{"compound": "wurtzite GaN", "system": "Al–Li defect pair (Al_Ga–Li_Ga), net magnetization 1 μB (q = -1), 0 μB (q = -2)", "method": "HSE06", "remark": "such values missed their lab check", "ΔE_rel at q = -1, initial geometry q = -2 [eV]": 0.59, "dimensionless Huang–Rhys coupling constant S for the defect relaxing in charge state -1 from its charge -2 geometry": 14, "effective vibrational energy ħΩ of the charge -1 state along the -1/-2 configuration coordinate [meV]": 36, "ΔE_rel at q = -2, initial geometry q = -1 [eV]": 0.80, "dimensionless Huang–Rhys coupling constant S for the defect relaxing in charge state -2 from its charge -1 geometry": 16, "effective vibrational energy ħΩ of the charge -2 state along the -1/-2 configuration coordinate [meV]": 45}
{"compound": "β-N₄Si₃", "system": "C substituting for Si (C_Si), net magnetization 0 μB (q = -2), 1 μB (q = -3)", "method": "DD-r2SCAN", "remark": "one charge is never the lowest (negative U); such values missed their lab check", "ΔE_rel at q = -2, initial geometry q = -3 [eV]": 1.80}